DFT results

formula & space group & case & functional & result \\
\hline
Y2Fe4Si3Ge & Amm2 & +1.2% biaxial strain in the (001) plane & LDA & density of states within about 0.2 eV of the Fermi level 0.808 states/eV per atom \\
ScSnO$_2$ & R-3m, no. 166 & lattice parameters set to InSnO$_2$ values & r²SCAN & density of states within about 0.2 eV of the Fermi level 0.106 states/eV per atom; Drude plasma energy (mean over directions) 5.672 eV; Drude plasma energy (in the basal plane) 6.903 eV; Drude plasma energy (along c) 1.096 eV; resistivity times mean free path, ρλ (mean over directions) 20.18 10⁻¹⁶ Ω m²; resistivity times mean free path, ρλ (in the basal plane) 13.63 10⁻¹⁶ Ω m² \\